First-principles data

GGA-PBE predicts that the (11-20) PdAuAl4 surface (R-3m, no. 166) (4.2 Å thick layer) has a work function of 4.5 eV. GGA-PBEsol gives BiSbRuFeO6 (R3) an enthalpy of formation of -1.1 eV per atom.